[HSE06 on r2SCAN geometries] amorphous indium zinc oxide with an atomic In:Zn ratio of 1:5, O atom (bonded to 4 Zn; 3.06 Å from the defect) at an O vacancy (charge +2; the missing O was bonded to 4 Zn; nearest metals Zn at 2.0 Å, Zn at 2.1 Å, Zn at 2.3 Å, Zn at 2.5 Å and Zn at 3.3 Å) (remark: such values missed their lab check; a learned potential made the glass; includes a lasting rearrangement of the glass): C_Q(¹⁷O) = 1.72 MHz
[HSE06 on r2SCAN geometries] amorphous indium zinc oxide with an atomic In:Zn ratio of 1:1, O atom (bonded to 2 In and 2 Zn; 3.89 Å from the defect) at interstitial H (charge -1; as a hydroxyl; nearest metals In at 2.5 Å, In at 2.7 Å, In at 2.8 Å, In at 2.8 Å and In at 3.1 Å) (remark: such values missed their lab check; a learned potential made the glass; it may ionize in a larger cell; metals trap two of the electrons, and in HSE06 such forms are almost never as stable as charge +1): C_Q(¹⁷O) = -2.19 MHz
[DFT-r2SCAN] amorphous indium gallium oxide with an atomic In:Ga ratio of 1:1, O atom (bonded to 2 In and 2 Ga at 1.98 to 2.54 Å), defect-free quenched configuration #5 (remark: such values missed their lab check; a learned potential made the glass): C_Q(¹⁷O) = 2.62 MHz, η_Q = 0.67
[HSE06 on r2SCAN geometries] amorphous phase of In-Ga-Zn-O with 2:1:2 cation stoichiometry, O atom (neighbours Ga at 1.88 Å (which has 4 O), In at 2.06 Å (5 O), In at 2.30 Å (6 O); 2.24 Å from the defect) at an O vacancy (charge +2; the missing O was bonded to 2 In and 1 Ga; nearest metals Ga at 2.0 Å, In at 2.2 Å, In at 2.5 Å, Ga at 3.3 Å and Zn at 3.6 Å) (remark: such values missed their lab check; a learned potential made the glass; includes a lasting rearrangement of the glass): C_Q(¹⁷O) = 2.69 MHz, η_Q = 0.32
[DFT-r2SCAN] amorphous phase of In-Ga-Zn-O with 2:3:1 cation stoichiometry, O atom (bonded to 3 In at 2.12 to 2.16 Å), defect-free quenched configuration #8 (remark: such values missed their lab check; a learned potential made the glass): C_Q(¹⁷O) = 5.28 MHz, η_Q = 0.55
[DFT-r2SCAN] amorphous In-Ga oxide (In:Ga = 1:5), O atom (bonded to 3 Ga; 3.98 Å from the defect) at interstitial H (charge -1; as a hydroxyl; nearest metals Ga at 2.4 Å, Ga at 2.5 Å, In at 2.6 Å, Ga at 3.0 Å and Ga at 3.1 Å) (remark: such values missed their lab check; a learned potential made the glass; metals trap two of the electrons, and in HSE06 such forms are almost never as stable as charge +1): C_Q(¹⁷O) = 5.58 MHz, η_Q = 0.32
[DFT-r2SCAN] amorphous indium zinc oxide with an atomic In:Zn ratio of 1:2, O atom (bonded to 1 In and 2 Zn; to 1 In and 3 Zn without the defect; 2.19 Å from the defect) at an O vacancy (charge 0; the missing O was bonded to 1 In and 3 Zn; nearest metals Zn at 1.7 Å, Zn at 1.8 Å, In at 2.2 Å, Zn at 2.7 Å and In at 3.0 Å) (remark: such values missed their lab check; a learned potential made the glass; it may ionize in a larger cell; includes a lasting rearrangement of the glass): C_Q(¹⁷O) = 3.95 MHz, η_Q = 0.53
[HSE06 on r2SCAN geometries] amorphous Ga-Zn oxide (Ga:Zn = 1:2), O atom (bonded to 4 Zn; 3.56 Å from the defect) at interstitial H (charge -1; as a hydroxyl; nearest metals Zn at 2.4 Å, Zn at 2.5 Å, Ga at 2.6 Å, Zn at 2.7 Å and Ga at 3.2 Å) (remark: such values missed their lab check; a learned potential made the glass; the structure isn't a minimum in HSE06; metals trap two of the electrons, and in HSE06 such forms are almost never as stable as charge +1; includes a lasting rearrangement of the glass): C_Q(¹⁷O) = -1.76 MHz
[LAK on r2SCAN geometries] amorphous phase of In-Ga-Zn-O with 3:1:1 cation stoichiometry, O atom (bonded to 2 In and 1 Ga; to 1 In and 1 Ga without the defect; 3.54 Å from the defect) at an O vacancy holding two H (charge 0; as two H on metals; the missing O was bonded to 1 In and 2 Ga; nearest metals Ga at 2.0 Å, Ga at 2.2 Å, In at 2.7 Å, In at 3.4 Å and In at 3.6 Å) (remark: such values missed their lab check; a learned potential made the glass): C_Q(¹⁷O) = 5.27 MHz
[HSE06 on r2SCAN geometries] amorphous phase of In-Ga-Zn-O with 5:1:3 cation stoichiometry, O atom (bonded to 2 In and 2 Zn; 2.97 Å from the defect) at interstitial H (charge +1; as a hydroxyl; nearest metals In at 2.5 Å, In at 2.6 Å, Zn at 2.6 Å, In at 2.7 Å and Zn at 2.7 Å) (remark: such values missed their lab check; a learned potential made the glass): C_Q(¹⁷O) = 2.91 MHz
[DFT-r2SCAN] underdense amorphous InGaZnO4 of density 5.24 g/cm³, O atom (bonded to 2 Ga and 1 Zn; 2.69 Å from the defect) at an O vacancy with one H 3.1 Å away (charge -1; as H on metal; the missing O was bonded to 1 In, 2 Ga and 1 Zn; the metals nearest to the vacant site are Zn at 1.6 Å, In at 2.0 Å, Ga at 2.3 Å, In at 3.2 Å and Ga at 3.4 Å) (remark: such values missed their lab check; a learned potential made the glass; it may ionize in a larger cell; metals trap two of the electrons, and in HSE06 such forms are almost never as stable as charge +1): C_Q(¹⁷O) = 4.65 MHz, η_Q = 0.39
[DFT-r2SCAN] amorphous indium zinc oxide with an atomic In:Zn ratio of 2:1, O atom (bonded to 4 In; 3.15 Å from the defect) at an O vacancy (charge +2; the missing O was bonded to 4 In and 1 Zn; nearest metals Zn at 2.3 Å, In at 2.4 Å, In at 2.4 Å, In at 2.5 Å and In at 2.8 Å) (remark: such values missed their lab check; a learned potential made the glass; includes a lasting rearrangement of the glass): C_Q(¹⁷O) = 2.54 MHz, η_Q = 0.32